- MoF₆ on the unhydroxylated, clean rutile SnO₂(110) slab, 0.78 intact molecules per nm²: rev-vdW-DF2//r2SCAN+rVV10 (remark: not checked against measurements; the gap nearly closes, so it's sensitive to the cell and method; depends on the slab's thickness; at best metastable, as a reacted form is lower in r2SCAN+rVV10) adsorbate binding energy Eb (more negative = stronger binding) -0.68 eV
- ZnEt2 adsorbed on bare Cu2O(111), 0.81 intact molecules per nm²: rev-vdW-DF2//r2SCAN+rVV10 (remark: not checked against measurements; at best metastable, as a reacted form is lower in r2SCAN+rVV10) adsorbate binding energy Eb (more negative = stronger binding) -1.50 eV
- I adatom on Si-terminated Mo₃Si(110): rev-vdW-DF2 (remark: this method missed its lab check) adsorption energy ΔE_ads (exothermic negative) -2.56 eV, reaction energy of formation from gaseous HI and gaseous H₂ -1.43 eV
- NO adsorbed on Mo(110) precovered with 10.7 O per nm², 1.12 nm² cell: rev-vdW-DF2 (remark: this method missed its lab check on clean surfaces; the layer rearranges into a higher form than its reference, and a lower one may exist; the layer has a lower arrangement that the search missed) adsorption energy ΔE_ads (exothermic negative) -3.15 eV, ΔΔE_ads vs. clean surface (positive = weaker binding) 0.68 eV
- atomic N adsorbed on a free sheet of graphene, coverage 0.77 per nm²: RPBE-D3//r2SCAN+rVV10 (remark: not checked against measurements) adsorbate binding energy Eb (more negative = stronger binding) -0.60 eV, energy of adsorption from half an isolated N₂ molecule 4.46 eV
- RhCl(PF₃)₂ on the (111) surface of rhodium: rev-vdW-DF2 (remark: this method missed its lab check) adsorption energy ΔE_ads (exothermic negative) -3.33 eV, formation energy relative to Rh(s), HCl(g), HF(g), PH₃(g) and H₂(g) -6.01 eV
- HfCl₄ on bare C-type (bixbyite) In₂O₃(111), 0.56 intact molecules per nm²: RPA@PBEsol//r2SCAN+rVV10 (remark: not checked against measurements; partly dissociated, with a bond stretched by over 18%; at best metastable, as a reacted form is lower in r2SCAN+rVV10) adsorbate binding energy Eb (more negative = stronger binding) -2.58 eV
- TiF₄/TiN(100), clean surface, 0.86 intact molecules per nm²: vdW-DF2 (remark: the same calculation in r2SCAN+rVV10 missed its lab check) adsorbate binding energy Eb (more negative = stronger binding) -3.02 eV
- C₂H₆ on the (110) surface of tungsten: optB88-vdW//rev-vdW-DF2 (remark: the same calculation in rev-vdW-DF2 missed its lab check) adsorption energy ΔE_ads (exothermic negative) -0.29 eV, reaction energy of formation from gaseous CH₄ and gaseous H₂ 0.42 eV
- Hf(NEtMe)4 adsorbed on β-Si3N4(0001) with 6.0 OH and 6.0 NH per nm², 0.67 intact molecules per nm²: HSE06-D3//r2SCAN+rVV10 (remark: not checked against measurements; the surface is metastable, as it has a lower form; at best metastable, as a reacted form is lower in r2SCAN+rVV10) adsorbate binding energy Eb (more negative = stronger binding) -1.10 eV
- AlCl3 adsorbed on amorphous Si2N2O with 1.7 NH2, 3.4 OH and 3.4 NH per nm², coverage 0.85 per nm², intact: HSE06-D3//r2SCAN+rVV10 (remark: not checked against measurements; one small patch, and a learned potential made the glass; counts from the monomer, though the vapour can be largely dimers; the surface is metastable, as it has a lower form; a bond of the surface opens) adsorbate binding energy Eb (more negative = stronger binding) -2.38 eV
- HCl on Ge(111) terminated by one Cl atom per surface Ge atom, 0.80 intact molecules per nm²: rev-vdW-DF2//r2SCAN+rVV10 (remark: not checked against measurements) adsorbate binding energy Eb (more negative = stronger binding) -0.14 eV